Task: estimate the HSE06 hybrid DFT result for PdCu2Zn2 (space group R-3m).
Answer: calculated band gap 0.00 eV

Task: estimate the optPBE-vdW result for high-temperature hexagonal barium aluminate (remark: doubtful).
Answer: hole mass (harmonic mean over directions) 3.236 m_e